Simulation summary

Task: estimate the r2SCAN with HSE06 band edges result for copper substituting for magnesium in MgSeO4 (magnesium selenate) [Pnma, #62] (remark: further charges may be stable).
Answer: transition level above valence band (+1/0) 1.23 eV, transition level below conduction band (+1/0) 4.39 eV, transition level above valence band (0/-1) 4.24 eV and transition level below conduction band (0/-1) 1.38 eV

Q: What does DD-RSH-CAM give for interstitial hydrogen in half-Heusler PtDySb (remark: further charges may be stable; 4f levels left out)?
A: The transition level above valence band (+1/-1) is 0.08 eV and the transition level below conduction band (+1/-1) is 0.60 eV.

Q: What does HSE06 hybrid DFT give for the bismuth self-interstitial in TlBiS2 (thallium bismuth disulfide) [R-3m, #166]?
A: The transition level above valence band (+3/+1) is 0.26 eV and the transition level below conduction band (+3/+1) is 0.57 eV.

Task: estimate the HSE06 hybrid DFT result for antimony substituting for germanium in orthorhombic copper cadmium germanium selenide.
Answer: transition level above valence band (+1/0) 0.66 eV and transition level below conduction band (+1/0) 0.28 eV

Task: estimate the r2SCAN meta-GGA result for lithium substituting for beryllium complexed with lithium substituting for beryllium in wurtzite beryllia [P6_3mc, #186] (remark: the host may rearrange around Li_Be–Li_Be(+1)).
Answer: transition level above valence band (+1/0) -0.17 eV

Q: What does r2SCAN with HSE06 band edges give for niobium substituting for tungsten in WZn2O4 [C2/c, #15]?
A: The transition level above valence band (0/-1) is 0.02 eV and the transition level below conduction band (0/-1) is 1.85 eV.

Q: What does DD-RSH-CAM give for interstitial H in Ga2SbAs [I-42d]?
A: The transition level above valence band (+1/-1) is 0.58 eV and the transition level below conduction band (+1/-1) is 0.63 eV.

Q: What does r2SCAN with HSE06 band edges give for fluorine substituting for oxygen in wurtzite zinc(II) oxide [P6_3mc, #186] (remark: further charges may be stable)?
A: The transition level above valence band (+1/0) is 2.49 eV.

Q: What does r2SCAN with HSE06 band edges give for gadolinium substituting for strontium in rock-salt strontia [Fm-3m, #225] (remark: further charges may be stable; 4f levels left out)?
A: The transition level above valence band (+1/0) is 4.77 eV and the transition level below conduction band (+1/0) is 0.02 eV.

Task: estimate the r2SCAN with HSE06 band edges result for interstitial Ba in LiBa2ReN4 [P21/m] (remark: further charges may be stable).
Answer: transition level above valence band (+2/+1) 2.61 eV, transition level below conduction band (+2/+1) 0.21 eV and transition level above valence band (+1/0) 2.77 eV

Task: estimate the r2SCAN with HSE06 band edges result for a lithium-on-hafnium antisite defect in Li2HfO3 (lithium metahafnate) [C2/c, #15].
Answer: transition level above valence band (-2/-3) 1.93 eV and transition level below conduction band (-2/-3) 4.09 eV

Q: What does r2SCAN with HSE06 band edges give for the nitrogen self-interstitial in ordered In0.125Al0.875N [Cm, #8]?
A: The transition level above valence band (+3/+2) is 0.07 eV and the transition level below conduction band (+3/+2) is 4.46 eV.

Q: What does r2SCAN with HSE06 band edges give for N on O's site in CsTa3O6(SeO3)2 [P-3m1] (site 6i at 0.49 0.51 0.82) (remark: further charges may be stable)?
A: The transition level above valence band (+3/-1) is 1.90 eV and the transition level below conduction band (+3/-1) is 2.24 eV.

Task: estimate the DD-RSH-CAM result for interstitial H in CuInTe2 [I-42d].
Answer: transition level above valence band (+1/-1) 0.67 eV and transition level below conduction band (+1/-1) 0.68 eV

Q: What does DD-RSH-CAM give for lanthanum substituting for mercury in HgNa4P2 [R-3m, #166] (remark: further charges may be stable)?
A: The transition level above valence band (+1/0) is 1.62 eV, the transition level below conduction band (+1/0) is 0.49 eV, the transition level above valence band (0/-1) is 1.73 eV and the transition level below conduction band (0/-1) is 0.38 eV.

Q: What does DD-RSH-CAM give for a vanadium-on-calcium antisite defect in CaV2O6 (calcium metavanadate) [C2/m, #12] (remark: further charges may be stable)?
A: The transition level above valence band (+3/+2) is 0.68 eV, the transition level above valence band (+1/-1) is 4.19 eV and the transition level below conduction band (+1/-1) is 2.22 eV.

Q: What does r2SCAN+rVV10 with HSE06 band edges give for the strontium self-interstitial in Ca2SrTe3 [Immm, #71] (remark: further charges may be stable)?
A: The transition level above valence band (+2/+1) is 2.18 eV, the transition level below conduction band (+2/+1) is 0.15 eV, the transition level above valence band (+1/0) is 2.29 eV and the transition level below conduction band (+1/0) is 0.04 eV.

Task: estimate the HSE06 hybrid DFT result for Ti on Mo's site in 2H-MoS2 [P63/mmc].
Answer: transition level above valence band (-1/-2) 0.78 eV and transition level below conduction band (-1/-2) 0.55 eV

Task: estimate the r2SCAN with HSE06 band edges result for a vacant hafnium site in ordered Sr0.75Ca0.25HfO3 [Pm, #6] (Wyckoff position 2c at (0.49, 0.25, 0.97)).
Answer: transition level above valence band (+1/0) 1.44 eV and transition level below conduction band (+1/0) 4.46 eV

Q: What does r2SCAN with HSE06 band edges give for a vanadium-on-bismuth antisite defect in dreyerite (bismuth orthovanadate)?
A: The transition level above valence band (+2/+1) is 1.43 eV, the transition level below conduction band (+2/+1) is 2.31 eV, the transition level above valence band (+1/0) is 1.95 eV, the transition level below conduction band (+1/0) is 1.79 eV, the transition level above valence band (0/-1) is 2.78 eV and the transition level below conduction band (0/-1) is 0.96 eV.

Task: estimate the HSE06 hybrid DFT result for indium at a substitutional site complexed with gallium at a substitutional site in diamond-cubic germanium [Fd-3m, #227].
Answer: transition level above valence band (0/-1) 0.14 eV, transition level below conduction band (0/-1) 0.61 eV, transition level above valence band (-1/-2) 0.38 eV and transition level below conduction band (-1/-2) 0.36 eV

Task: estimate the r2SCAN+rVV10 with HSE06 band edges result for Al on Zr's site in ZrMo2O8 [C2/m] (remark: further charges may be stable).
Answer: transition level above valence band (+3/-1) 1.04 eV and transition level below conduction band (+3/-1) 3.25 eV

Q: What does HSE06 hybrid DFT give for a vacant zinc site in LN-type zinc tin trioxide (remark: further charges may be stable)?
A: The transition level above valence band (+3/+2) is 0.48 eV, the transition level above valence band (+2/+1) is 1.00 eV and the transition level below conduction band (+2/+1) is 2.14 eV.

Task: estimate the r2SCAN+rVV10 with HSE06 band edges result for gadolinium substituting for silver in NbCu2AgSe4 [P-42m, #111] (remark: 4f levels left out).
Answer: transition level above valence band (+2/+1) 0.62 eV, transition level below conduction band (+2/+1) 1.40 eV and transition level below conduction band (0/-1) 0.05 eV